Relaxed structures from a DFT study of a Si vacancy near the interface of HfO2/SiO2 on Si(001)

They can include metastable forms and reference structures, such as a clean host or a free molecule. Learned potentials proposed many of the starting structures, and made any amorphous part.

A periodic cell (H4Hf33O130Si121), relaxed in r2SCAN:
288
Lattice="10.8885 0 0 0 10.8885 0 1.0762 -0.3654 37.9438" pbc="T T T"
O 2.843 2.713 0.152
O 8.304 8.099 0.203
Si 4.025 3.835 0.295
Si 9.452 9.251 0.267
Si 1.576 1.72 0.421
Si 1.992 7.035 0.375
Si 4.086 9.379 0.447
Si 7.185 6.957 0.498
Si 7.497 1.783 0.573
Si 9.161 3.568 0.625
Si 2.802 0.039 1.641
Si 0.226 8.127 1.558
Si 8.467 0.001 1.722
Si 5.659 2.757 1.673
Si 3.011 5.446 1.727
Si 8.28 5.372 1.819
Si 5.617 8.176 1.76
Si 0.084 2.745 1.866
Si 4.249 1.363 3.006
Si 9.762 6.78 3.022
Si 1.507 9.512 3.028
Si 1.541 4.141 3.087
Si 4.321 6.785 3.148
Si 7.017 9.557 3.065
Si 9.762 1.276 3.212
Si 6.903 4.085 3.19
Si 5.61 0.007 4.413
Si 2.902 2.725 4.409
Si 2.891 8.168 4.418
Si 8.38 8.153 4.4
Si 8.335 2.687 4.473
Si 0.191 5.469 4.465
Si 0.229 10.819 4.526
Si 5.61 5.445 4.57
Si 1.581 1.356 5.827
Si 6.953 1.352 5.817
Si 9.724 4.068 5.82
Si 1.54 6.822 5.817
Si 7.035 6.813 5.836
Si 4.268 9.519 5.8
Si 9.703 9.487 5.838
Si 4.206 4.068 5.853
Si 2.932 0 7.194
Si 8.332 -0.005 7.163
Si 0.211 2.717 7.202
Si 5.602 2.717 7.181
Si 2.855 5.45 7.207
Si 8.364 5.417 7.2
Si 11.06 8.13 7.198
Si 5.64 8.16 7.184
Si 9.683 1.371 8.534
Si 4.266 6.774 8.547
Si 1.545 9.502 8.52
Si 7.002 9.529 8.547
Si 4.283 1.367 8.575
Si 1.537 4.093 8.627
Si 6.959 4.068 8.552
Si 9.717 6.764 8.58
Si 11.041 -0.033 9.842
Si 5.659 0.007 9.912
Si 8.291 2.705 9.931
Si 5.615 5.418 9.947
Si 8.345 8.142 9.902
Si 2.914 8.151 9.891
Si 3 2.778 9.97
Si 10.997 5.404 10.016
Si 1.516 1.376 11.108
Si 4.287 9.54 11.226
Si 1.581 6.768 11.264
Si 6.933 6.835 11.275
Si 9.719 9.483 11.253
Si 6.99 1.324 11.351
Si 9.477 4.12 11.389
Si 4.451 4.035 11.486
Si 2.94 0.103 12.447
Si 10.956 2.63 12.439
Si 11.126 8.165 12.593
Si 2.947 5.444 12.671
Si 5.614 8.206 12.662
Si 8.315 10.756 12.654
Si 8.058 5.551 12.87
Si 5.942 2.685 12.993
Si 1.421 3.993 13.722
Si 1.673 9.583 13.777
Si 9.727 1.219 13.902
Si 9.68 6.904 13.923
Si 4.286 1.302 13.973
Si 4.252 6.867 14.078
Si 6.97 9.501 14.181
Si 8.324 2.821 14.879
Si 10.641 5.067 14.937
Si 2.574 2.49 15.048
Si 6.122 5.797 15.12
Si 0.531 0.157 15.202
O 9.316 4.082 15.23
Si 3.29 8.737 15.276
Si 5.069 10.395 15.299
Si 8.283 7.956 15.51
O 1.523 1.375 15.646
O 7.082 6.888 15.845
H 11.269 5.451 16.205
O 7.763 2.328 16.326
O 3.025 3.355 16.342
O 5.584 4.974 16.442
O 11.174 10.218 16.594
H 5.349 -0.08 16.705
O 2.478 8.626 16.729
O 8.956 8.196 16.997
Si 1.296 9.38 17.571
Si 7.847 2.669 17.919
Si 2.61 3.485 17.893
O 1.085 4.066 18.033
Si 5.43 4.605 18.02
O 10.004 5.97 18.035
O 9.251 3.469 18.209
Si 9.802 7.565 18.238
O 6.43 3.364 18.273
O 11.254 8.285 18.316
O 3.864 4.392 18.434
O 2.724 2.039 18.594
Si 10.481 4.505 18.572
O 2.014 10.36 18.637
O 7.745 1.329 18.794
O 6.009 5.651 19.138
Si 2.101 0.853 19.487
O 9.007 7.81 19.655
O 0.58 1.327 19.847
O 6.729 10.059 19.929
Si 7.617 0.521 20.186
O 10.652 4.632 20.16
O 9.187 0.21 20.521
Si 6.401 5.225 20.675
O 2.964 0.632 20.827
Si 10.45 1.042 21.048
O 7.831 4.548 20.996
O 5.268 4.219 21.308
Si 9.194 8.019 21.251
Hf 6.017 8.804 21.253
O 6.399 6.676 21.426
O 7.078 1.252 21.523
O 3.233 5.787 21.623
O 10.343 8.982 21.667
Hf 9.694 4.458 21.807
O 10.054 2.415 21.895
O 4.169 8.246 21.853
O 2.861 3.172 22.11
Si 3.898 4.398 22.123
O 9.323 6.581 22.052
O 1.564 7.741 22.118
O 7.843 8.578 22.066
O 11.174 0.318 22.306
Si 3.023 7.213 22.34
O 5.434 10.284 22.517
Hf 3.147 1.067 22.742
O 11.292 4.829 23.105
Hf 0.73 9.266 23.128
Hf 7.572 6.635 23.295
O 2.635 9.981 23.257
Hf 6.597 0.88 23.439
O 4.91 1.964 23.518
O 1.622 1.862 23.727
O 3.863 4.619 23.789
O 6.47 5.006 23.783
Hf 10.465 1.572 23.934
O 8.861 4.866 23.917
O 8.425 1.992 23.956
O 3.354 7.225 24.014
O 5.886 7.614 24.01
Hf 1.866 3.87 24.138
Hf 4.469 9.217 24.087
O 11.47 7.849 24.645
Hf 10.433 6.049 24.695
O 8.728 7.448 24.75
O 10.663 10.633 24.706
O 6.244 10.179 24.83
O 3.732 0.36 25.041
Hf 7.507 3.612 24.988
Hf 5.043 5.929 24.956
O 11.008 3.1 25.233
O 1.388 5.505 25.428
O 6.586 1.692 25.48
Hf 4.547 2.207 25.679
O 2.733 3.048 25.869
O 5.593 4.025 25.906
Hf 2.17 7.337 25.986
O 3.729 8.794 25.991
O 6.706 6.288 26.297
O 3.765 6.036 26.48
O 8.628 9.779 26.478
O 9.799 6.011 26.576
Hf 6.85 -0.221 26.696
Hf 8.312 7.594 26.748
O 1.476 0.799 26.829
O 1.299 9.142 26.846
Hf 10.542 10.441 26.766
O 8 3.769 26.881
Hf 3.04 10.492 26.883
O 9.938 1.471 27.006
Hf 0.954 2.738 27.129
O 4.701 0.925 27.327
O 6.504 8.858 27.526
Hf 6.518 4.934 27.868
O 1.955 6.921 28.045
O 9.987 7.956 27.993
O 7.271 1.153 28.144
O 10.397 3.931 28.177
O 2.249 3.809 28.298
Hf 8.886 2.509 28.355
O 4.914 3.701 28.446
Hf 3.394 5.489 28.475
O 8.035 6.187 28.521
Hf 9.967 5.872 28.726
O 5.233 6.422 28.819
O 2.79 9.736 28.848
O 10.632 10.349 28.847
Hf 0.845 8.526 28.957
Hf 5.604 1.894 29.179
O 0.928 1.887 29.332
O 7.307 3.48 29.383
Hf 5.771 8.364 29.361
O 5.417 10.52 29.647
O 3.732 1.53 29.875
O 11.076 6.953 30.092
O 9.278 1.885 30.248
Hf 2.36 2.991 30.182
O 7.381 8.226 30.348
O 2.907 5.135 30.36
Hf 3.611 10.387 30.507
Hf 10.904 0.505 30.564
O 9.545 4.672 30.73
O 4.42 8.5 30.876
O 0.925 9.377 30.865
O 5.857 2.513 31.225
Hf 7.932 3.256 31.376
O 1.946 0.874 31.589
O 1.064 3.705 31.643
Si 7.715 8.418 31.919
O 3.514 3.402 32.05
Si 10.583 4.518 31.951
O 7.077 4.934 32.071
Hf 11.168 7.886 32.127
O 2.401 7.23 32.242
O 9.177 7.856 32.174
O 9.89 0.105 32.26
O 7.471 9.965 32.3
Hf 2.523 5.201 32.445
Si 4.836 2.613 32.501
O 7.821 1.721 32.614
O 11.241 5.834 32.606
O 6.512 7.6 32.741
O 3.206 9.852 32.686
Si 8.418 0.26 32.91
O 4.256 1.131 32.867
O 4.729 5.96 32.928
Hf 4.059 7.97 32.944
Si 2.742 0.49 32.98
O 9.772 3.607 33.062
Si 6.379 5.949 33.083
O 5.433 3.32 33.846
O 11.182 8.724 33.926
O 1.92 0.79 34.303
O 2.443 5.211 34.408
O 8.271 0.078 34.535
O 7.179 5.844 34.503
Si 9.982 3.448 34.724
O 3.417 7.627 34.804
O 11.506 2.891 35.076
O 8.787 2.518 35.249
O 9.248 7.468 35.244
O 3.483 2.535 35.332
O 9.631 4.919 35.282
Si 1.95 1.956 35.443
Si 5.11 2.794 35.374
Si 2.444 6.463 35.432
Si 10.747 8.138 35.36
O 6.199 1.569 35.509
Si 8.475 6.062 35.474
Si 7.813 1.248 35.553
O 11.822 6.985 35.716
O 5.431 3.785 36.633
O 10.795 9.208 36.614
O 1.853 1.262 36.906
O 2.865 5.894 36.899
O 7.852 5.988 36.975
O 8.152 0.789 37.056
H 10.718 3.629 37.237
H 5.815 9.596 37.187
O 4.081 7.883 37.902

A periodic cell (H4Hf33O130Si121, charge +2), relaxed in r2SCAN:
288
Lattice="10.8885 0 0 0 10.8885 0 1.0762 -0.3654 37.9438" pbc="T T T"
O 2.877 2.748 0.194
O 8.353 8.125 0.249
Si 9.496 9.277 0.235
Si 4.062 3.867 0.261
Si 2.041 7.053 0.335
Si 1.614 1.744 0.402
Si 4.142 9.404 0.406
Si 7.546 1.811 0.533
Si 7.236 6.973 0.482
Si 9.222 3.597 0.588
Si 0.282 8.155 1.544
Si 2.861 0.064 1.624
Si 8.516 0.035 1.711
Si 5.711 2.79 1.656
Si 3.06 5.477 1.72
Si 5.668 8.208 1.747
Si 8.35 5.389 1.813
Si 0.127 2.778 1.864
Si 4.307 1.392 2.978
Si 9.834 6.805 3.001
Si 1.562 9.539 3
Si 7.072 9.586 3.041
Si 1.599 4.169 3.065
Si 4.371 6.819 3.124
Si 9.806 1.308 3.195
Si 6.955 4.111 3.163
Si 5.671 0.043 4.404
Si 2.965 2.753 4.394
Si 2.948 8.204 4.404
Si 8.438 8.175 4.381
Si 0.28 -0.044 4.5
Si 8.378 2.718 4.464
Si 0.269 5.503 4.468
Si 5.669 5.478 4.543
Si 1.63 1.382 5.787
Si 7.013 1.378 5.812
Si 4.284 4.093 5.826
Si 9.762 4.114 5.779
Si 7.084 6.845 5.809
Si 1.638 6.852 5.825
Si 9.767 9.506 5.806
Si 4.322 9.553 5.776
Si 0.239 2.748 7.137
Si 2.979 0.033 7.168
Si 8.386 -0.008 7.151
Si 5.667 2.755 7.182
Si 2.994 5.488 7.218
Si 8.418 5.462 7.183
Si 0.242 8.169 7.181
Si 5.695 8.192 7.165
Si 4.333 1.39 8.538
Si 9.757 1.374 8.477
Si 1.583 4.114 8.509
Si 7.037 4.109 8.545
Si 9.76 6.828 8.548
Si 1.612 9.536 8.505
Si 7.038 9.541 8.537
Si 4.427 6.804 8.609
Si 11.106 0.015 9.831
Si 5.691 0.018 9.892
Si 8.346 2.69 9.879
Si 2.986 2.81 9.864
Si 11.095 5.459 9.913
Si 2.982 8.175 9.875
Si 8.412 8.198 9.924
Si 5.854 5.481 10.071
Si 1.607 1.384 11.088
Si 9.753 3.993 11.173
Si 1.576 6.845 11.22
Si 4.368 9.514 11.22
Si 9.734 9.6 11.244
Si 7.015 1.345 11.305
Si 4.329 4.15 11.295
Si 7.318 6.854 11.545
Si 2.927 0.02 12.452
Si 11.082 2.628 12.497
Si 5.613 2.696 12.64
Si 2.934 5.537 12.623
Si 11.008 8.138 12.552
Si 8.318 -0.048 12.706
Si 5.708 8.196 12.702
Si 9.229 6.733 13.389
Si 1.46 4.115 13.75
Si 1.578 9.555 13.778
Si 4.2 1.316 13.946
Si 9.762 1.3 13.94
Si 6.815 3.972 14.129
Si 4.215 6.945 14.05
Si 6.958 9.537 14.205
Si 10.562 5.266 14.723
Si 2.559 2.561 15.097
Si 0.517 0.173 15.207
Si 8.65 2.919 15.172
Si 3.236 8.788 15.249
Si 5.746 5.76 15.345
Si 5.043 10.445 15.295
Si 8.164 7.784 15.375
O 9.674 4.151 15.549
O 1.517 1.406 15.583
H 11.076 6.318 15.64
O 6.977 6.743 15.754
O 3.074 3.311 16.423
O 8.165 2.143 16.512
O 11.189 10.261 16.608
H 5.298 -0.012 16.697
O 5.011 5.434 16.747
O 2.474 8.658 16.708
O 8.989 7.979 16.773
Si 1.267 9.354 17.581
O 6.482 3.6 17.767
O 10.058 5.871 17.923
Si 7.834 2.728 18.004
Si 2.587 3.349 17.979
O 1.068 3.957 18.029
Si 5.293 4.641 18.134
Si 9.783 7.45 18.13
O 11.205 8.213 18.194
O 9.224 3.456 18.445
O 2.66 1.851 18.543
Si 10.507 4.471 18.628
O 3.828 4.16 18.661
O 1.948 10.233 18.739
O 7.354 1.565 18.983
O 5.948 5.554 19.284
O 8.972 7.723 19.531
Si 2.059 0.75 19.557
O 0.564 1.286 19.898
O 6.631 10.098 19.955
Si 7.498 0.568 20.246
O 10.726 4.729 20.187
O 9.105 0.3 20.352
Si 6.39 5.192 20.81
O 2.938 0.587 20.886
Si 10.353 1.045 21.038
O 7.834 4.526 21.045
Si 9.196 7.995 21.142
Hf 5.989 8.827 21.31
O 5.29 4.157 21.433
O 6.384 6.676 21.483
O 10.396 8.937 21.464
O 3.264 5.762 21.644
O 7.083 1.21 21.654
Hf 9.719 4.477 21.818
O 4.138 8.244 21.845
O 10.012 2.432 21.877
O 9.309 6.591 22.006
O 7.874 8.595 21.986
O 1.547 7.69 22.124
O 2.859 3.148 22.168
Si 3.895 4.373 22.192
O 10.956 0.264 22.324
Si 3.015 7.19 22.347
O 5.375 10.301 22.571
Hf 3.153 1.042 22.808
O 11.295 4.83 23.121
Hf 0.672 9.225 23.074
Hf 7.592 6.665 23.302
O 2.555 9.958 23.27
Hf 6.574 0.863 23.546
O 4.908 1.983 23.588
O 1.564 1.815 23.697
O 3.839 4.619 23.844
O 6.477 5.04 23.799
O 8.863 4.885 23.912
Hf 10.418 1.541 23.95
O 8.398 2.004 23.995
O 3.35 7.223 24.022
O 5.884 7.644 24
Hf 4.425 9.206 24.111
Hf 1.84 3.834 24.154
O 11.458 7.833 24.626
Hf 10.432 6.038 24.721
O 10.629 10.607 24.723
O 8.734 7.466 24.762
O 6.207 10.161 24.889
O 3.702 0.354 25.027
Hf 7.502 3.629 24.996
Hf 5.044 5.948 24.964
O 10.994 3.088 25.24
O 1.381 5.489 25.448
O 6.582 1.686 25.548
Hf 4.545 2.222 25.72
O 2.71 3.015 25.876
O 5.588 4.033 25.907
Hf 2.151 7.329 25.986
O 3.712 8.784 26.01
O 6.699 6.288 26.306
O 3.76 6.041 26.489
O 8.597 9.779 26.508
O 9.784 6.002 26.592
Hf 6.812 -0.239 26.753
O 1.45 0.788 26.84
Hf 8.297 7.6 26.764
O 1.274 9.128 26.847
Hf 10.516 10.43 26.771
O 7.993 3.769 26.891
Hf 3.013 10.485 26.882
O 9.921 1.465 27.018
Hf 0.932 2.727 27.136
O 4.684 0.891 27.337
O 6.5 8.817 27.55
Hf 6.506 4.928 27.874
O 1.93 6.905 28.049
O 9.972 7.952 28.003
O 7.263 1.138 28.186
O 10.386 3.923 28.194
O 2.241 3.796 28.304
Hf 8.871 2.505 28.36
O 4.905 3.662 28.425
Hf 3.37 5.484 28.467
O 8.021 6.181 28.535
Hf 9.953 5.867 28.731
O 5.218 6.392 28.835
O 2.77 9.721 28.841
O 10.619 10.341 28.862
Hf 0.834 8.524 28.954
Hf 5.595 1.883 29.189
O 0.925 1.877 29.346
O 7.295 3.481 29.394
Hf 5.771 8.33 29.378
O 5.398 10.48 29.642
O 3.729 1.51 29.897
O 11.061 6.955 30.107
Hf 2.36 2.978 30.184
O 9.271 1.886 30.262
O 2.904 5.127 30.365
O 7.383 8.213 30.369
Hf 3.593 10.361 30.498
Hf 10.898 0.5 30.567
O 9.538 4.666 30.745
O 4.405 8.473 30.884
O 0.944 9.373 30.868
O 5.861 2.498 31.233
Hf 7.931 3.25 31.374
O 1.947 0.869 31.607
O 1.067 3.701 31.648
Si 7.716 8.422 31.934
Si 10.587 4.513 31.954
O 3.516 3.398 32.059
O 7.087 4.93 32.089
Hf 11.169 7.877 32.107
O 9.179 7.867 32.21
O 9.89 0.098 32.27
O 2.402 7.225 32.255
O 7.462 9.969 32.312
Hf 2.522 5.198 32.434
Si 4.838 2.608 32.501
O 7.827 1.73 32.645
O 11.242 5.828 32.614
O 3.223 9.85 32.697
O 6.513 7.602 32.761
Si 8.419 0.26 32.909
O 4.261 1.14 32.913
O 4.735 5.954 32.946
Hf 4.068 7.966 32.935
Si 2.753 0.485 32.986
O 9.789 3.601 33.078
Si 6.384 5.95 33.089
O 5.447 3.325 33.843
O 11.219 8.713 33.924
O 1.939 0.786 34.321
O 2.438 5.203 34.413
O 8.282 0.074 34.543
O 7.193 5.849 34.517
Si 10.001 3.45 34.723
O 3.429 7.632 34.817
O 11.521 2.894 35.102
O 8.815 2.523 35.285
O 9.653 4.919 35.3
O 9.274 7.474 35.27
Si 10.777 8.136 35.344
Si 1.969 1.965 35.434
O 3.503 2.545 35.368
Si 5.127 2.801 35.356
Si 2.457 6.464 35.413
Si 7.831 1.254 35.539
O 6.218 1.585 35.536
Si 8.499 6.064 35.461
O 11.846 6.994 35.764
O 5.454 3.808 36.619
O 10.819 9.229 36.6
O 1.878 1.278 36.918
O 2.9 5.894 36.892
O 7.889 5.998 36.984
O 8.166 0.786 37.057
H 5.867 9.619 37.148
H 10.811 3.689 37.227
O 4.136 7.901 37.898

A periodic cell (H4Hf33O130Si121, charge +3, net moment 1 μB), relaxed in r2SCAN:
288
Lattice="10.8885 0 0 0 10.8885 0 1.0762 -0.3654 37.9438" pbc="T T T"
O 2.874 2.731 0.193
Si 4.053 3.853 0.246
Si 9.482 9.259 0.225
Si 2.032 7.035 0.319
O 8.346 8.102 0.253
Si 1.604 1.729 0.383
Si 4.136 9.386 0.379
Si 7.542 1.797 0.513
Si 7.22 6.953 0.466
Si 9.215 3.579 0.563
Si 0.274 8.135 1.541
Si 2.855 0.045 1.598
Si 5.707 2.774 1.648
Si 8.504 0.019 1.704
Si 3.048 5.458 1.716
Si 5.655 8.19 1.729
Si 0.115 2.757 1.845
Si 8.335 5.363 1.789
Si 4.302 1.369 2.95
Si 1.585 4.143 3.045
Si 9.808 6.777 2.971
Si 1.561 9.522 2.983
Si 7.062 9.56 3.021
Si 4.364 6.802 3.111
Si 9.806 1.284 3.181
Si 6.956 4.088 3.159
Si 5.66 0.018 4.372
Si 2.958 2.726 4.366
Si 0.236 5.472 4.431
Si 8.43 8.149 4.357
Si 2.937 8.182 4.389
Si 8.38 2.687 4.45
Si 5.662 5.46 4.528
Si 0.283 10.822 4.485
Si 7.014 1.334 5.783
Si 1.64 1.357 5.772
Si 4.273 4.069 5.794
Si 9.769 4.074 5.772
Si 1.588 6.827 5.771
Si 7.08 6.826 5.795
Si 4.316 9.539 5.753
Si 9.765 9.472 5.78
Si 8.398 -0.047 7.118
Si 0.259 2.706 7.13
Si 5.665 2.713 7.125
Si 2.923 5.456 7.136
Si 5.685 8.189 7.136
Si 2.98 0.006 7.157
Si 8.416 5.431 7.151
Si 0.23 8.14 7.164
Si 9.771 1.317 8.453
Si 4.35 1.368 8.517
Si 1.591 4.092 8.509
Si 7.029 4.059 8.481
Si 4.304 6.812 8.474
Si 9.761 6.782 8.53
Si 1.6 9.511 8.495
Si 7.059 9.516 8.528
Si 11.101 -0.048 9.846
Si 8.396 2.656 9.798
Si 5.661 5.444 9.814
Si 5.724 0.023 9.874
Si 3.006 2.764 9.852
Si 11.1 5.419 9.888
Si 8.391 8.119 9.907
Si 2.969 8.172 9.867
Si 1.626 1.351 11.089
Si 9.681 4.021 11.177
Si 6.999 6.721 11.245
Si 1.581 6.805 11.212
Si 4.387 9.534 11.201
Si 7.082 1.372 11.281
Si 4.39 4.117 11.266
Si 9.733 9.496 11.271
Si 3.064 0.114 12.446
Si 11.119 2.656 12.415
Si 5.897 2.891 12.634
Si 8.187 5.184 12.579
Si 2.953 5.468 12.575
Si 11.069 8.091 12.603
Si 5.732 8.172 12.615
Si 8.329 -0.09 12.692
Si 1.562 4.017 13.74
Si 1.681 9.579 13.709
Si 9.887 1.226 13.845
Si 9.619 6.649 13.903
Si 4.151 7.014 13.94
Si 4.442 1.425 13.955
Si 7.017 9.447 14.177
Si 2.714 2.536 15.1
Si 10.974 5.182 15.082
Si 0.653 0.151 15.19
Si 3.276 8.866 15.266
Si 5.152 10.452 15.271
Si 9.065 2.717 15.358
Si 8.236 7.781 15.458
O 1.683 1.349 15.565
Si 5.507 6.209 15.585
O 9.903 4.028 15.701
O 7.005 6.691 15.77
H 0.84 5.86 16.154
O 3.046 3.368 16.444
O 8.051 2.237 16.476
O 11.229 10.258 16.577
H 5.448 -0.068 16.683
O 2.506 8.681 16.708
O 4.897 5.591 16.894
O 8.892 8.062 16.919
Si 1.281 9.358 17.592
O 6.375 3.65 17.752
O 10.001 5.899 17.934
Si 7.733 2.795 18.024
Si 2.525 3.36 17.996
O 0.995 3.948 18.044
Si 5.212 4.677 18.233
Si 9.763 7.483 18.2
O 11.208 8.213 18.179
O 9.144 3.496 18.422
O 2.621 1.856 18.529
O 3.746 4.186 18.709
Si 10.444 4.497 18.654
O 1.941 10.243 18.748
O 7.286 1.597 18.964
O 5.916 5.574 19.346
Si 2.041 0.762 19.575
O 8.972 7.743 19.596
O 11.43 1.29 19.903
O 6.614 10.122 19.965
O 10.671 4.754 20.2
O 9.072 0.363 20.334
Si 7.461 0.604 20.252
O 2.93 0.615 20.891
Si 6.383 5.214 20.875
Si 10.328 1.073 21.052
O 7.823 4.536 21.057
Si 9.186 8.026 21.204
Hf 5.976 8.859 21.342
O 5.274 4.174 21.464
O 6.393 6.706 21.516
O 10.39 8.972 21.483
O 7.044 1.254 21.651
O 3.252 5.783 21.65
O 4.128 8.258 21.815
O 10.001 2.464 21.882
Hf 9.698 4.499 21.868
O 7.865 8.635 22.031
O 9.297 6.619 22.053
O 1.536 7.716 22.129
O 2.842 3.168 22.178
Si 3.873 4.396 22.213
O 10.921 0.288 22.336
Si 3.006 7.218 22.349
O 5.351 10.333 22.584
Hf 3.147 1.065 22.826
O 11.287 4.853 23.134
Hf 0.668 9.25 23.096
O 2.548 9.981 23.272
Hf 7.581 6.707 23.352
Hf 6.561 0.892 23.56
O 4.893 2.01 23.606
O 1.549 1.827 23.705
O 6.466 5.069 23.799
O 3.818 4.647 23.858
O 8.853 4.906 23.933
Hf 10.405 1.554 23.976
O 8.385 2.024 23.994
O 3.345 7.256 24.022
O 5.87 7.681 24.016
Hf 4.41 9.24 24.141
Hf 1.826 3.849 24.174
O 11.457 7.85 24.636
Hf 10.425 6.059 24.745
O 10.625 10.616 24.733
O 8.741 7.497 24.792
O 6.2 10.187 24.894
O 3.693 0.368 25.036
Hf 7.485 3.649 25.007
Hf 5.031 5.97 24.972
O 10.983 3.108 25.25
O 1.375 5.506 25.462
O 6.573 1.707 25.557
Hf 4.536 2.239 25.745
O 2.699 3.027 25.885
O 5.575 4.053 25.903
Hf 2.144 7.345 26
O 3.705 8.803 26.029
O 6.698 6.296 26.302
O 3.752 6.06 26.495
O 8.586 9.794 26.523
O 9.781 6.014 26.61
Hf 6.798 -0.231 26.768
O 1.438 0.8 26.843
Hf 8.288 7.616 26.791
Hf 10.504 10.442 26.786
O 7.984 3.781 26.896
O 1.263 9.138 26.859
Hf 2.998 10.5 26.903
O 9.908 1.478 27.013
Hf 0.92 2.738 27.151
O 4.679 0.894 27.344
O 6.491 8.819 27.552
Hf 6.497 4.937 27.879
O 9.958 7.963 28.023
O 1.926 6.919 28.059
O 7.256 1.146 28.191
O 10.374 3.931 28.202
O 2.233 3.804 28.309
Hf 8.86 2.512 28.367
O 4.898 3.658 28.407
Hf 3.358 5.492 28.473
O 8.007 6.192 28.543
Hf 9.939 5.871 28.748
O 5.209 6.392 28.837
O 2.754 9.735 28.854
O 10.608 10.353 28.868
Hf 0.822 8.531 28.966
Hf 5.588 1.892 29.193
O 0.912 1.884 29.343
O 7.283 3.489 29.395
Hf 5.762 8.331 29.383
O 5.394 10.48 29.64
O 3.722 1.515 29.896
O 11.056 6.954 30.114
Hf 2.349 2.979 30.188
O 9.26 1.895 30.267
O 2.903 5.126 30.368
O 7.374 8.209 30.37
Hf 3.594 10.367 30.504
Hf 10.888 0.507 30.574
O 9.524 4.676 30.744
O 4.395 8.474 30.884
O 0.918 9.378 30.876
O 5.849 2.504 31.231
Hf 7.919 3.253 31.379
O 1.937 0.873 31.603
O 1.053 3.706 31.644
Si 7.702 8.421 31.935
Si 10.573 4.517 31.952
O 3.499 3.395 32.062
O 7.071 4.935 32.081
Hf 11.153 7.877 32.111
O 9.163 7.867 32.218
O 9.875 0.103 32.271
O 2.387 7.226 32.255
O 7.446 9.971 32.303
Hf 2.509 5.199 32.432
Si 4.824 2.607 32.497
O 7.807 1.73 32.647
O 11.227 5.828 32.621
O 3.209 9.85 32.694
O 6.494 7.604 32.76
Si 8.401 0.26 32.904
O 4.251 1.137 32.905
O 4.718 5.954 32.942
Hf 4.053 7.966 32.935
Si 2.741 0.485 32.981
O 9.77 3.598 33.068
Si 6.367 5.951 33.082
O 5.436 3.324 33.838
O 11.21 8.713 33.927
O 1.925 0.785 34.314
O 2.422 5.193 34.411
O 8.264 0.066 34.537
O 7.178 5.845 34.508
Si 9.985 3.443 34.713
O 3.415 7.624 34.819
O 11.506 2.892 35.092
O 8.802 2.514 35.283
Si 5.114 2.797 35.347
O 9.638 4.912 35.292
O 9.261 7.468 35.268
Si 10.765 8.126 35.339
Si 1.955 1.965 35.422
O 3.489 2.544 35.364
Si 8.485 6.057 35.447
Si 2.442 6.454 35.406
Si 7.814 1.246 35.529
O 6.202 1.58 35.533
O 11.833 6.987 35.767
O 5.442 3.804 36.611
O 10.804 9.22 36.597
O 1.863 1.274 36.906
O 2.884 5.873 36.885
O 8.148 0.77 37.047
O 7.871 5.987 36.969
H 5.862 9.592 37.118
H 10.812 3.677 37.209
O 4.126 7.881 37.888
